Computed values

## Ba-Mn-Ga compound BaMnGa₃ (space group P4/mmm), germanium incorporated on the gallium sublattice (Ge_Ga), 1 in 18
GAM results
computed energy separation between the highest filled and lowest empty states: 0.000 eV